DFT results

Crystal, Space group, System, Functional, Remark, Workfunction [eV]
Ba2ZnSn, P21/m, "(010) surface, 7.2 Å film", PBEsol, -, 2.77
MoVS3Se, Cm, "2D form, 2 layers", rVV10, doubtful, 6.09
Ba2SrAg, Pnma, "(010) surface, 5.5 Å film", r2SCAN+rVV10, -, 2.33
Y3ScAl4(1 1 0) slab, P4/mmm, 9.9 Å film, r2SCAN+D3(BJ)-ATM, -, 3.22